Simulation summary

Q: What does r2SCAN+rVV10 give for bismuth(0001) on yttrium tantalate (−111)?
A: The film–substrate separation is 2.52 Å.

Q: What does r2SCAN+rVV10 give for osmium(0001) on scandium oxide (110)?
A: The film–substrate separation is 1.83 Å.

Q: What does r2SCAN+rVV10 give for Y(0001) on YOF(0001) (rhombohedral oxyfluoride structure)?
A: The film–substrate separation is 2.26 Å.

Task: estimate the r2SCAN+rVV10 result for molybdenum(110) on aluminum nitride (10−10).
Answer: film–substrate separation 2.11 Å

Task: estimate the r2SCAN+rVV10 result for Al(111) on Si3N4(10−10) (β-silicon nitride structure).
Answer: film–substrate separation 2.00 Å

Q: What does r2SCAN+rVV10 give for gold(001) on lanthanum aluminate (10−14)?
A: The film–substrate separation is 2.01 Å.

Q: What does r2SCAN+rVV10 give for Cr(110) on KCl(110) (rock salt structure)?
A: The film–substrate separation is 2.09 Å.

Task: estimate the r2SCAN+rVV10 result for lithium(110) on calcium fluoride (110).
Answer: film–substrate separation 2.61 Å

Task: estimate the r2SCAN+rVV10 result for aluminum(001) on zinc oxide (10−10).
Answer: film–substrate separation 1.92 Å

Task: estimate the r2SCAN+rVV10 result for platinum(111) on molybdenum mononitride (10−11).
Answer: film–substrate separation 1.91 Å

Q: What does r2SCAN+rVV10 give for Sn(100) on HfSiO4(100) (zircon structure)?
A: The film–substrate separation is 2.18 Å.

Q: What does r2SCAN+rVV10 give for barium(110) on graphite-structured carbon(0001)?
A: The film–substrate separation is 2.66 Å.

Task: estimate the r2SCAN+rVV10 result for zinc(0001) on aluminum nitride (11−20).
Answer: film–substrate separation 2.17 Å

Q: What does r2SCAN+rVV10 give for titanium(0001) on TaN-terminated ditantalum nitride (10−11)?
A: The film–substrate separation is 1.37 Å.

Task: estimate the r2SCAN+rVV10 result for Ni(111) on La2SiO5(100) (X1 oxyorthosilicate structure).
Answer: film–substrate separation 2.08 Å

Task: estimate the r2SCAN+rVV10 result for ruthenium aluminide (110) on diplatinum silicide (101).
Answer: film–substrate separation 1.89 Å

Q: What does r2SCAN+rVV10 give for tungsten(110) on lanthanum oxychloride (001)?
A: The film–substrate separation is 2.32 Å.

Task: estimate the r2SCAN+rVV10 result for aluminum(001) on aluminum fluoride (01−12).
Answer: film–substrate separation 1.77 Å

Q: What does r2SCAN+rVV10 give for Sc(0001) on HfO2(101) (tetragonal zirconia structure)?
A: The film–substrate separation is 1.07 Å.

Q: What does r2SCAN+rVV10 give for Be(0001) on PtCoO2(01−12) (delafossite structure)?
A: The film–substrate separation is 1.36 Å.

Q: What does r2SCAN+rVV10 give for CuPd(110) on lithium tantalate (10−10)?
A: The film–substrate separation is 1.97 Å.

Task: estimate the r2SCAN+rVV10 result for iron(110) on zinc metatitanate (0001).
Answer: film–substrate separation 1.87 Å

Task: estimate the r2SCAN+rVV10 result for ruthenium(0001) on tellurium dioxide (100).
Answer: film–substrate separation 2.08 Å

Q: What does r2SCAN+rVV10 give for potassium(110) on magnesium fluoride (100)?
A: The film–substrate separation is 2.37 Å.

Q: What does r2SCAN+rVV10 give for antimony(0001) on beryllium aluminate (101)?
A: The film–substrate separation is 2.18 Å.

Q: What does r2SCAN+rVV10 give for osmium(0001) on baddeleyite-structured zirconia(001)?
A: The film–substrate separation is 1.86 Å.

Q: What does r2SCAN+rVV10 give for vanadium(110) on tantalum pentoxide (100)?
A: The film–substrate separation is 1.20 Å.

Task: estimate the r2SCAN+rVV10 result for CuPd(110) on YLF(101).
Answer: film–substrate separation 2.03 Å

Task: estimate the r2SCAN+rVV10 result for Sr(111) on Ta2O5(100) (B-type pentoxide structure).
Answer: film–substrate separation 1.60 Å

Q: What does r2SCAN+rVV10 give for ruthenium(0001) on barium oxide (001)?
A: The film–substrate separation is 2.29 Å.

Q: What does r2SCAN+rVV10 give for Ag(001) on GeO2(101) (rutile structure)?
A: The film–substrate separation is 1.53 Å.

Task: estimate the r2SCAN+rVV10 result for gold(111) on beryllium oxide (10−10).
Answer: film–substrate separation 2.69 Å